DFT results

r²SCAN gives HfGa (Cmcm, orthorhombic) a Hf 5d projected DOS at the Fermi level (states/eV per Hf atom) of 0.76, a Ga 4s projected DOS at the Fermi level (states/eV per Ga atom) of 0.004 and a Ga 4p projected DOS at the Fermi level (states/eV per Ga atom) of 0.12.

r²SCAN predicts that Bi2IrO6 (P42/mnm, tetragonal) has a Bi 6s projected DOS at the Fermi level (states/eV per Bi atom) of 0.082, a Bi 6p projected DOS at the Fermi level (states/eV per Bi atom) of 0.041, an Ir 5d projected DOS at the Fermi level (states/eV per Ir atom) of 0.49 and an O 2p projected DOS at the Fermi level (states/eV per O atom) of 0.13.